Q: What does PBEsol give for In substituting for Cd in NaCdP (P63mc) (1 in 8)?
A: The lattice constant a is 4.322 Å, the lattice constant c is 9.287 Å, the mean distance from the doped site to its 3 nearest neighbours is 2.600 Å and the change in volume per atom is -0.278 %.

Q: What does PBEsol give for TaOs2Al (Fm-3m)?
A: The lattice constant a is 6.172 Å.

Q: What does PBE give for the (110) CoPd2Ni2 surface (I4mm) (7.4 Å thin film)?
A: The work function is 4.63 eV.

Q: What does rev-vdW-DF2 give for a sheet of ordered GeS0.5Se0.5 (Pmc2_1) (4-layer stack) (remark: doubtful)?
A: The electron affinity is 3.71 eV.

Task: estimate the PBEsol result for the (110) TiCo2Al surface (P4/mmm) (8.3 Å thin film).
Answer: mean distance to the nearest neighbour 2.429 Å, distance between the film's outermost nuclei 6.442 Å and shortest distance between two atoms 2.353 Å

Q: What does PBEsol give for the (111) cubic BaF2 surface (10.8 Å thin film) (remark: doubtful: it includes the strain energy of another functional's geometry)?
A: The surface energy is 0.32 J/m².
Experiment gives it a surface energy of 0.28 J/m² ((111) face, extrapolated to 0 K, cleavage or contact angle).

Task: estimate the r2SCAN+D4 result for tetradymite-type Sb2SeTe2.
Answer: formation energy -0.20 eV per atom

Q: What does PBE give for the (110) surface of NaAlAsI (Fmmm) (8.8 Å film)?
A: The ionization energy is 4.38 eV.